1. AmTh₂O₆ (P-3m1): r2SCAN Th 6d electron count per atom (filled states) 1.3, Th 6d-band center vs. VBM (occupied states) -3.80 eV, Th 5f electron count per atom (filled states) 0.6, Th 5f-band center vs. VBM (occupied states) -2.49 eV, Am 6d electron count per atom (filled states) 1.3, Am 6d-band center vs. VBM (occupied states) -3.61 eV
2. Zn₁₀Ag₂Sc (Fmmm): r2SCAN Sc 3d electron count per atom (filled states) 2.2, occupied Sc 3d band centre relative to EF -1.39 eV, Ag 4d electron count per atom (filled states) 9.8, occupied Ag 4d band centre relative to EF -5.57 eV, Zn 3d electron count per atom (filled states) 10, occupied Zn 3d band centre relative to EF -7.68 eV